## Mg8CaSrGe6 in I4/mmm
r2SCAN meta-GGA results
E_form: -0.44 eV per atom